Calculated properties

## Zr$_4$NbN$_5$ in R-3m
WC results
remark: doubtful: it includes the strain energy of another functional's geometry
energy of formation: -1.80 eV/atom

## Co2AgCu in R-3m, spins parallel
PBEsol results
volume: 12.4 Å³/atom

## RuZrN$_2$ in C2/m
r2SCAN results
density: 8.575 g/cm³
mean distance to the nearest neighbour: 2.159 Å
lattice constant a: 13.56 Å
lattice constant b: 3.306 Å
lattice constant c: 5.937 Å
β of the conventional cell: 105.9 °

## C$_{14}$H$_{14}$N$_4$O$_4$ in P-1, (100)-plane biaxial strain: +4.5%, cell clamped out of plane
HSE06+D3 results
mean distance to the nearest neighbour: 1.132 Å
shortest distance from N to its first shell of neighbours: 1.246 Å
longest distance from N to its first shell of neighbours: 1.421 Å

## Sc$_4$CoPt$_2$Pd in R-3m
MACE-MPA-0 (machine-learned potential) results
remark: without LO-TO splitting
top optical phonon: 234 cm-1

## A15 triniobium germanide in Pm-3n
PET-OMat-S (machine-learned potential) results
bulk modulus: 161 GPa

## CrRuPd6 in P4/mmm
PBEsol results
density: 11.49 g/cm³
mean distance to the nearest neighbour: 2.714 Å
lattice constant a: 5.435 Å
lattice constant c: 3.874 Å
mean distance from the Ru site to its 12 nearest neighbours: 2.723 Å

## carbon diselenide in P4$_2$/mnm, [110], [001] shear strain component = +1.5%
r²SCAN+D3(BJ) results
energy relative to the unstrained cell: 0.085 meV/atom
shear stress: 0.054 GPa

## RbLiAg2Te2 in P-3m1
LDA results
computed band gap: 0.46 eV

## GeBiS in C2/m
r²SCAN+rVV10 results
volume: 26.9 Å³/atom

## In$_4$S$_2$Se$_3$Te in Pm
r²SCAN+D3(BJ) results
remark: doubtful: the gap is so narrow that the bands may be inverted
mean electron mass: 0.31 m_e

## cesium hexafluoroiodate(V) in R-3m
PBEsol results
remark: doubtful
hole mass (harmonic mean over directions): 5.246 m_e

## NiTiO3 in R-3
PBEsol results
computed band gap: 0.43 eV

## C$_{14}$H$_6$Br$_2$O$_2$ in P-1, at a pressure of 8 GPa
r²SCAN+D3(BJ) results
remark: doubtful
mean electron mass: 1.49 m_e

## Y$_2$FeC in Immm, magnetic ordering: ferromagnetic
LDA results
density of states within about 0.4 eV of the Fermi level: 0.922 states/eV per atom
spin polarisation near the Fermi level: -1.28 %
largest spin moment on one atom: 0.490 μB

## HfZnBi in I4/mmm
PBEsol results
volume: 21.7 Å³/atom

## Hf$_2$Pt$_2$S$_3$Se$_5$ in P3m1, uniaxially strained by +2% along [1-100]
rev-vdW-DF2 results
remark: doubtful: the gap is so narrow that the bands may be crossed or inverted
computed smallest direct gap: 0.782 eV

## Cu$_2$HgPbS$_3$Se in Cm
PBEsol results
density of states within about 0.4 eV of the Fermi level: 0.373 states/eV per atom

## BaSr$_5$Au$_4$Zn$_4$As$_8$ in C2/m, at a pressure of 1 GPa
PBEsol results
volume: 23.4 Å³/atom

## Mg$_2$TiVIr$_2$Zn$_2$ in P-4m2
SevenNet-0 (machine-learned potential) results
volume: 15.2 Å³/atom

## Pb3STe2 in Immm, +3% biaxial strain in the (010) plane, other dimensions held
PET-OMat-S (machine-learned potential) results
energy relative to the unstrained cell: 18.92 meV/atom
mean in-plane stress, positive in tension: 2.831 GPa

## VPt2SSe5 in Cm
rev-vdW-DF2 results
net moment: 0.12 μB/atom

## YGaCl$_6$ in R-3
DD-r²SCANH results
computed smallest direct gap: 5.805 eV

## Ti3SbO2 in P-3m1, at 12 GPa
HSE06 results
density of states within about 0.2 eV of the Fermi level: 0.506 states/eV per atom